DFT results

Sb2Te3 (Pnma), +2.4% uniaxial strain along [001], other dimensions held | PBE+D3(BJ) | electron effective mass 0.21 m_e
C1 N4 Ti4 V1 (#160) | MACE-MPA-0 (machine-learned potential) | formation energy per atom -1.5 eV per atom
Mo1 S2 Te2 W1 (#156), +4.5% biaxial strain parallel to (0001), zero out-of-plane strain | HSE06@PBE | calculated VBM–CBM gap 0.6 eV
CSi9 (I-4m2) | DFT-PBEsol | lattice constant a 3.682 Å | lattice parameter c 26.21 Å | density ρ 2.474 g/cm³ | avg. NN distance rNN 2.240 Å
Mo1 S1 Se1 (#164), +3% [0001] uniaxial strain | PBE0 | calculated lowest direct bandgap 2.934 eV
Y2InGaSe6 (P-6m2), at 2 GPa | DFT (LDA) | V/N 26 Å3/atom
Ni2 Sc2 Se1 Sn1 (#160) | PET-OMat-S (machine-learned potential) | polycrystalline shear modulus in the Voigt-Reuss-Hill approximation 48.08 GPa | modulus of elasticity (Hill average) 123.2 GPa | stiffness matrix element C11 157.8 GPa | stiffness matrix element C12 67.66 GPa | stiffness matrix element C13 55.49 GPa | stiffness matrix element C33 173.5 GPa
Cl1 Tl1 (#225) | DFT (LDA) | Poisson's ratio from the Hill-averaged bulk and shear moduli 0.363 | polycrystalline longitudinal sound velocity 2.511 km/s | polycrystalline shear wave velocity 1.163 km/s | ΘD (elastic) 125.3 K [lab value: Cl1 Tl1 (CsCl type, Pm-3m): transverse speed of sound 1.159 km/s (298 K, Hill average from single-crystal constants, ultrasonic pulse); Cl1 Tl1 (Pm-3m): Poisson's ratio 0.33, longitudinal speed of sound 2.26 km/s (298 K), Debye temperature 125 K (from elastic constants)]